Simulation summary

| crystal | method | remark | log10 of the desorption rate constant in s⁻¹ at 200 °C | log10 of the desorption rate constant in s⁻¹ at 300 °C | log10 of the desorption rate constant in s⁻¹ at 400 °C |
|---|---|---|---|---|---|
| cyclo[C(CHCH2)CHCHCHCHCH] adsorbed on Mo(321) | detailed balance with unit sticking on RPBE//rev-vdW-DF2 | the same calculation in rev-vdW-DF2 missed its lab check on binding energies | -1.4 | 2.3 | 4.9 |
| SiH2I2 on the Mo/Si-terminated (110) surface of tetragonal MoSi2 | detailed balance with unit sticking on optB88-vdW//rev-vdW-DF2 | the same calculation in rev-vdW-DF2 missed its lab check on binding energies | -11.5 | -6.6 | -3.2 |